BaCu2SiTe4 (Cc), temperature: 300 by derived from AMSET without the carriers' screening of phonons (r2SCAN's bands fitted to HSE06's, with spin-orbit coupling), and from the phonons' Boltzmann equation (r2SCAN+rVV10) -> peak p-type ZT at 600 K with the lattice thermal conductivity scaled from 300 K 0.69
Mg3Cd5Se16 (R-3), temperature: 600, bands: hse06, carriers: holes, doping: 19 by derived from AMSET without the carriers' screening of phonons (r2SCAN's bands fitted to HSE06's, with spin-orbit coupling), and from the phonons' Boltzmann equation (r2SCAN+rVV10) -> peak p-type ZT at 600 K with the lattice thermal conductivity scaled from 300 K 0.83
LiZr2RhIrCuSn2 (R3m) by derived from AMSET without the carriers' screening of phonons (r2SCAN's bands fitted to HSE06's, with spin-orbit coupling), and from the phonons' Boltzmann equation (r2SCAN+rVV10) -> peak p-type ZT at 600 K with the lattice thermal conductivity scaled from 300 K 1.63
Cd2Se3S (Pc) by derived from AMSET without the carriers' screening of phonons (r2SCAN's bands fitted to HSE06's, with spin-orbit coupling), and from the phonons' Boltzmann equation (r2SCAN+rVV10) -> peak p-type ZT at 600 K with the lattice thermal conductivity scaled from 300 K 0.83
Zn2AuGaTe4 (I-42m), temperature: 300 by derived from AMSET without the carriers' screening of phonons (r2SCAN's bands fitted to HSE06's, with spin-orbit coupling), and from the phonons' Boltzmann equation (r2SCAN+rVV10) -> peak p-type ZT at 600 K with the lattice thermal conductivity scaled from 300 K 0.96